At the r²SCAN level, La₄Fe₃IrSi₄ [P-4m2, No. 115] shows a density of 6.92 g/cm³, an energy above competing phases of 84 meV/atom, a cohesive energy of 5.22 eV/atom and a states at Fermi level of 0.77 per eV per atom.
According to harmonic phonons in HSE06 (as a correction to r2SCAN's), spinel ZnGa2O4 [Fd-3m] has a mean phonon frequency by HSE06 of 373.4 cm⁻¹, a zero-point energy by HSE06 of 69.4 meV per atom, a lowest phonon among the waves that double the cell (negative if imaginary) by HSE06 of 94 cm⁻¹ and a highest phonon by HSE06 of 716 cm⁻¹.
At the r²SCAN level, ScCu₄In [F-43m, No. 216] shows a shear modulus of 67.7 GPa and a Young's modulus of 173 GPa.
According to r²SCAN, Sr₂Rh₁₂As₇ [P-6, No. 174] has a volume of 16.1 Å³ per atom.
At the full matrix elements in PBEsol, on HSE06's bands level, Ag2CO3 [P21/m] (remark: not converged) shows a hole mobility from full matrix elements of 8 cm²/(V s).
According to r²SCAN, a Zr₃Zn₃C(110) slab [Fd-3m, No. 227] has a surface energy of 1.98 J/m².
According to GGA-PBEsol, NiSn₂ [Fm-3m, No. 225] has a volume of 19.8 Å³ per atom.
At the r2SCAN+rVV10 level, the (116) surface of In2PbTe [I-42d] shows a surface energy of 0.43 J/m².
At the r²SCAN level, corundum-type In₂O₃ shows an electronic permittivity by r2SCAN of 4.47. In experiments on In2O3 (Ia-3), the electronic permittivity is 3.95.
According to r²SCAN, Zr₃Cd₂O [P4₁32, No. 213] has a formation energy of -1.03 eV per atom.
According to r²SCAN, Mg₂SnGeP₄ [I-4, No. 82] has a density of 3.21 g/cm³, an energy above competing phases of 7 meV/atom and a cohesive energy of 3.42 eV/atom.
According to r2SCAN+U, monoclinic Gd₂MoO₆ has a volume of 13.2 Å³ per atom.
At the Meep, on r2SCAN level, Ta₆MoFe [I4/mmm, No. 139] (gap: HSE06) shows a mask's difference in best focus between two pitches of 9.5 nm and a contrast of the mask's dense lines of 91.4 %.
At the r²SCAN level, Pd₁₂Cu₆Te [R-3, No. 148] shows a volume of 14.3 Å³ per atom.
At the r²SCAN level, the (211) surface of PtGe2 [Fm-3m] shows a surface energy of 0.82 J/m².
According to r2SCAN+rVV10, the (101) surface of Zn3Al2Te6 [C2] has a surface energy of 0.51 J/m².
At the r2SCAN+U level, Ba₂SnSi₂O₈ [P4bm, No. 100] shows a volume of 15.0 Å³ per atom.
According to ensemble Monte Carlo (on r2SCAN's valleys corrected by HSE06), chalcopyrite CuAlSe₂ [I-42d, No. 122] has a mean velocity of electrons over their first 50 nm at 100 kV/cm of 3.29 10⁷ cm/s and a drift velocity of electrons at 100 kV/cm of 1.08 10⁷ cm/s.
According to r2SCAN+rVV10, Zr₃Te₂ [I4/mmm, No. 139] has a plasma frequency along a of 3.55 eV, a plasma frequency along b of 3.55 eV, a plasma frequency along c of 1.17 eV and a highest plasma frequency of any direction of 3.55 eV.
According to r²SCAN, LaMnSbO₆ [P312, No. 149] has a density of 5.75 g/cm³, an energy above competing phases of -39 meV/atom and a cohesive energy of 5.40 eV/atom.
According to DD-r2SCANH with spin-orbit coupling, Cd₃ZnS₄ [P-43m, No. 215] has a calculated band gap of 2.81 eV.
At the r2SCAN+rVV10 level, the (150) surface of Ti2ZnN [Cmcm] shows a surface energy of 2.03 J/m².
At the r²SCAN level, KMgBi [P4/nmm] shows a density of 4.48 g/cm³, an energy above competing phases of -148 meV/atom and a cohesive energy of 2.24 eV/atom.
According to r2SCAN+rVV10, MnZnGa [P63/mmc] has a volume of 14.3 Å³ per atom.